a Si dangling bond (backed by two N and one O) near the interface of Si4O5N2 on Si(001) (4.1 Å into the amorphous Si4O5N2 from interface 1, total charge 0, reaction: Si-H + HF → Si-F + H2) was studied in HISS (remark: one path at one site in one model; an end point may not be fully relaxed; more than one step, with one saddle converged; not checked against measurements), where its energy of the transition state relative to the neutral passivated site alone and HF in the gas equals 0.99 eV.
a threefold-coordinated Ga atom with one dangling bond and three N neighbours, near the interface between Si₃N₄ and the polar faces of Al₀.₂₅Ga₀.₇₅N (0.6 Å into the Al0.25Ga0.75N from interface 1, the metal face, (0001), of Al0.25Ga0.75N against Si3N4, total charge 0, reaction: Ga-H + HF → Ga-F + H2) was studied in HSE06 (remark: one path at one site in one model; the bonds that change differ from those named; a doubtful saddle; no saddle lies above both ends; not checked against measurements), where its energy of the transition state relative to the neutral passivated site alone and HF in the gas equals 2.09 eV.
a threefold-coordinated Ga atom with one dangling bond and three N neighbours, near the interface between Si₃N₄ and the polar faces of GaN (0.6 Å into the GaN from interface 1, the Ga face, (0001), of GaN against Si3N4, total charge 0, reaction: Ga-H + HF → Ga-F + H2) was studied in r²SCAN+rVV10 (remark: one path at one site in one model; a doubtful saddle; no saddle lies above both ends; not checked against measurements), where its energy of the transition state relative to the neutral passivated site alone and HF in the gas equals 1.38 eV.